First-principles data

r2SCAN+rVV10 predicts that a single Ga adatom on Cu(110) (remark: this method missed its lab check on metal adatoms) has an adsorption energy from the free atom (negative if bound) of -3.654 eV. DFT (PBEsol) gives an individual hafnium atom on a bare (0001)-oriented alpha-Al₂O₃ substrate (remark: the same calculation in r2SCAN+rVV10 missed its lab check on metal adatoms; a lower site may have been missed; the adatom is metastable, as it's lower once it enters or rearranges the surface) an adsorption energy from the free atom (negative if bound) of -4.786 eV. rev-vdW-DF2 predicts that a single Mg adatom on one-layer WSe₂ (remark: the same calculation in r2SCAN+rVV10 missed its lab check on metal adatoms) has an adsorption energy from the free atom (negative if bound) of -0.262 eV. DFT (PBEsol) gives an isolated Mo adatom on Al(111) with 25% Ga in the top layer (remark: the same calculation in r2SCAN+rVV10 missed its lab check on metal adatoms; the adatom is metastable, as it's lower once it enters or rearranges the surface; functionals disagree on its spin; the added element's arrangement is assumed) an adsorption energy from the free atom (negative if bound) of -3.941 eV.